DFT results

Crystal; Space group; Case; Theory; Remark; Result
B/La co-substituted wurtzite AlN with cation-site fractions of 12.5% B and 12.5% La; -; unstressed, disorder represented by a single Al₃₆B₆La₆N₄₈ quasirandom cell; DFT-HSE06; -; longitudinal sound speed along c at open circuit 8.87 km/s
the reaction MoCp(CO)2(NO)* → MoCp(CO)2* + NO* on Mo(110) precovered with 1.7 (Cp) per nm²; -; 1.75 nm² cell; harmonic transition-state theory on r2SCAN+rVV10//rev-vdW-DF2; "the same calculation in rev-vdW-DF2 missed its lab check on clean surfaces' barriers; an adsorbed state may be short-lived; it may split as it lands; the barrier may be too high, as the path starts above the reactants' lowest state; may be too fast, as any rise to the separated fragments isn't counted"; "log10 of the forward rate constant in s⁻¹ (200 °C) 6.4; log10 of the forward rate constant in s⁻¹ (300 °C) 7.5; log10 of the forward rate constant in s⁻¹ (400 °C) 8.3"
ferroelectric orthorhombic zirconia; -; silicon substitutional on zirconium (SiZr); DD-RSH-CAM; this charge state isn't settled; "distance from the Si atom to its nearest neighbour, O (charge -2) 1.73 Å; displacement of the Si atom from the lattice site (charge -2) 0.56 Å"
gas-phase dissociation Se(OEt)⁺ → Se + OEt⁺ (rearranged); -; -; ωB97M-V//ωB97X-D3(BJ); not checked against measurements; dissociation energy at 0 K 0.06 eV
CH₂CH* → CH₂* + CH* on Co/Si-terminated CoSi(100); -; -; harmonic transition-state theory on RPBE//rev-vdW-DF2; -; "log10 of the forward rate constant in s⁻¹ (200 °C) -3.7; log10 of the forward rate constant in s⁻¹ (300 °C) -0.8; log10 of the forward rate constant in s⁻¹ (400 °C) 1.3; log10 of the backward rate constant in s⁻¹ (300 °C, per site at unit coverages) 5.6"
LaIr₂Ge₂; P4/nmm; relaxed using the r2SCAN functional; HSE06 + Boltzmann transport with a constant mean free path; "the same calculation in r2SCAN missed its lab check; a component's sign depends on the scattering that is assumed; so anisotropic that a polycrystal's value can lie far from the mean"; "ordinary weak-field Hall coefficient at 295 K (negative if electron-like) (field along a) 5.90 ×10⁻¹⁰ m³/C; ordinary weak-field Hall coefficient at 295 K (negative if electron-like) (field along c) 0.760 ×10⁻¹⁰ m³/C; ordinary weak-field Hall coefficient at 295 K (negative if electron-like) (averaged over directions) 4.19 ×10⁻¹⁰ m³/C"
the aqueous cleavage of the Si-Sn bond of Si(OH)3-SnH3 (a cluster model of SiGeSn) by F⁻; -; 3 further explicit waters, etchant at 1 mol/L, associative path; ωB97M-V/C-PCM//B3LYP-D4; this method missed its lab check; "Gibbs energy of the reactant complex relative to the separated reactants (25 °C) 11.2 kJ/mol; Gibbs energy of the first transition state relative to the separated reactants (Si-F forms, 25 °C) 27.6 kJ/mol; Gibbs energy of the first intermediate relative to the separated reactants (adduct, 25 °C) -0.9 kJ/mol; Gibbs energy of the second intermediate relative to the separated reactants (with the bond broken and a new group on the center, 25 °C) -46.9 kJ/mol; Gibbs energy of the third transition state relative to the separated reactants (H transfer, 25 °C) -4.8 kJ/mol; Gibbs energy of the product complex relative to the separated reactants (25 °C) -56.0 kJ/mol"
Ge:Hf₀.₅Zr₀.₅O₂, monoclinic P21/c, with Ge on 6.25% of cation sites and uncompensated V_O on 3.12% of O sites; -; unstressed, disorder represented by a single Hf₁₅Zr₁₅Ge₂O₆₂ quasirandom cell; r2SCAN+rVV10; -; "effective coordination number of Ge 3.0; mean bond length of Ge 1.969 Å; effective coordination number of Hf 6.6; mean bond length of Hf 2.123 Å; effective coordination number of Zr 6.6; mean bond length of Zr 2.132 Å"
aluminum antimonide; F4̄3m; pure-edge Lomer dislocation with b = a/2⟨110⟩, Burgers vector 1/2⟨110⟩, line along ⟨110⟩, glide plane (001), core structure: 5/7 ring, dipole array with cores 22 Å apart; dielectric-dependent r2SCAN hybrid on r2SCAN geometries; "not checked against measurements; the crystal between the cell's cores is strongly sheared"; line energy (core and elastic parts, mean of the Al and Sb cores) 0.921 eV/Å
indium gallium zinc oxide; R3m; zirconium substitutional on zinc (ZrZn), Δμi = 0 for all elements, relative to the elemental phases; r2SCAN with HSE06 band edges; not checked against measurements; "formation energy with Fermi level in mid gap -6.55 eV; most stable charge with Fermi level in mid gap 2 e"
clean Cu(111); -; ordered monolayer of the thiol C12H23F3S (R-SH → RS* + ½ H2, R = 12,12,12-trifluorododecyl), coverage 3.64 molecules nm⁻², 1 per surface cell; rev-vdW-DF2; "this kind of calculation missed its lab check; without the metal adatoms that real thiolates bind"; monolayer thickness (from the uncoated surface's top atom to the molecules', not counting H) 12.3 Å
Σ3 (11-1)/(-1-15)[1-10] asymmetric tilt grain boundary in rock-salt ZrN; -; -; DFT-r2SCAN; a lower structure may exist; "shortest N-N distance 3.09 Å; shortest N-Zr distance 2.14 Å; shortest Zr-Zr distance 3.10 Å"
SiO₂/Si(001) (model 3); -; "regular Si-Si bond with added S (charge 0; 1.5 Å into the Si from the interface; nearest its centre are S at 0.8 Å, Si at 1.8 Å and Si at 1.8 Å) in a stack"; PBEsol on HSE06 geometries; "atoms' shifts narrowly missed their lab check; one small model of the interface"; "initial-state Si 2p binding-energy shift caused by the defect (mean over 2 atoms 1.8 Å from the defect's centre) 0.47 eV; initial-state O 1s binding-energy shift caused by the defect (one atom 2.5 Å from the defect's centre) 0.32 eV; initial-state O 1s binding-energy shift caused by the defect (one atom 2.6 Å from the defect's centre, the lower in value of 2 sorts there) 0.06 eV; initial-state O 1s binding-energy shift caused by the defect (one atom 2.6 Å from the defect's centre, the higher in value of 2 sorts there) 0.17 eV; initial-state Si 2p binding-energy shift caused by the defect (one atom 3.3 Å from the defect's centre) 0.04 eV; initial-state Si 2p binding-energy shift caused by the defect (one atom 3.4 Å from the defect's centre) -0.08 eV"
amorphous InGaZnO_x (In/Ga/Zn molar ratio 3/2/1); -; "In atom (neighbours O at 2.04, 2.07, 2.07 and 2.08 Å; nearest metal Ga at 3.34 Å; 4.24 Å from the defect) at an O vacancy holding one H (charge 0; as H on metal; the missing O was bonded to 3 In; nearest metals In at 2.0 Å, In at 2.3 Å, In at 2.5 Å, In at 3.0 Å and In at 3.5 Å)"; LAK on r2SCAN geometries; "a learned potential made the glass; it may ionize in a larger cell; this form is never the stable one in HSE06"; "net s spin on the atom (in its PAW sphere) 0.002 electrons; net p spin on the atom (in its PAW sphere) 0.000 electrons; net d spin on the atom (in its PAW sphere) 0.000 electrons"
the reaction CHCHCH* → C2H2* + CH* on N/Ti-terminated TiN(100); -; -; optB88-vdW//rev-vdW-DF2; not checked against measurements; reaction energy (each species adsorbed separately) 1.67 eV
H/Si(111) (1 ML, on-top sites); -; ordered monolayer of the alkyne C20H38 (Si-H* + R-C≡CH → Si-CH=CHR*, R = octadecyl), coverage 3.91 molecules nm⁻², 2 per surface cell; rev-vdW-DF2; -; "number of gauche bonds in the tails 0 per cell; mean number of bonds to the surface 1 per molecule; mean bond length from the molecule's C to the surface's Si 1.88 Å"
CH₂CCH* → CH₂C* + CH* on Al/Sc-terminated Al₃Sc(111); -; -; rev-vdW-DF2; not checked against measurements; reaction energy (each species adsorbed separately) 0.32 eV
SrF2(111); -; reaction Sr(Me2amd)* + F* → Sr vacancy + SrF(Me2amd)(g) (Me2amd = N,N'-dimethylacetamidinate) at a top Sr atom (originally bonded to 7 F), 1.29 nm² cell; rev-vdW-DF2//r2SCAN+rVV10; not checked against measurements; desorption energy of the etch product 5.20 eV
isolated neutral Si–Tl atom pair; -; lowest-energy state found, zero impact parameter, as a function of c.m. collision energy; scalar-relativistic r2SCAN; "not checked against measurements; lacks spin-orbit coupling, which matters here"; "distance of closest approach (at 1 eV) 1.932 Å; distance of closest approach (at 3 eV) 1.809 Å; distance of closest approach (at 10 eV) 1.595 Å; distance of closest approach (at 30 eV) 1.348 Å; distance of closest approach (at 100 eV) 1.068 Å"
gas-phase dissociative ionization e⁻ + c-C5H10 → C5H9⁺ (SMILES [CH]1CCCC1) + H + 2 e⁻; -; parent molecule: cyclopentane; B2GP-PLYP-D3(BJ)//ωB97X-D3(BJ); this method's mean absolute error is over its lab check's limit; thermochemical threshold energy at 0 K 11.08 eV
gas-phase reaction ZnH(vinyl) → ZnH2 + C2H2; -; -; transition-state theory on r2SCAN-D4//PBE0-D3(BJ); not checked against measurements; "log10 of the high-pressure rate constant in s⁻¹ (200 °C) -10.3; log10 of the high-pressure rate constant in s⁻¹ (300 °C) -6.2; log10 of the high-pressure rate constant in s⁻¹ (400 °C) -3.2"
dissociative ionization of gaseous In(OH) to In + OH⁺ + 2 e⁻ by electron impact; -; -; r2SCAN-D4//ωB97X-D3(BJ); not checked against measurements; thermochemical threshold energy at 0 K 16.96 eV
gaseous SeH(iPr); -; name: hydrido(isopropyl)selenium; ωB97M-V//ωB97X-D3(BJ); not checked against measurements; adiabatic ionization energy 8.60 eV
Si-N bond-breaking reaction in wet etching of silicon nitride (modeled as a SiF₃-NHSiH₃ cluster) by aqueous OH⁻ with N(CH₃)₄⁺; -; 1 M pre-complexed etchant, +3 explicit H2O, associative route; ωB97M-V/SMD//B3LYP-D4; this method missed its lab check; "Gibbs energy of the reactant complex relative to the separated reactants (25 °C) 1.6 kJ/mol; Gibbs energy of the first transition state relative to the separated reactants (Si-O forms and H transfer, 25 °C) 17.4 kJ/mol; Gibbs energy of the first intermediate relative to the separated reactants (adduct, 25 °C) -80.8 kJ/mol; Gibbs energy of the second transition state relative to the separated reactants (H transfer, 25 °C) -17.5 kJ/mol; Gibbs energy of the second intermediate relative to the separated reactants (adduct, 25 °C) -23.8 kJ/mol; Gibbs energy of the third intermediate relative to the separated reactants (adduct, 25 °C) -39.4 kJ/mol"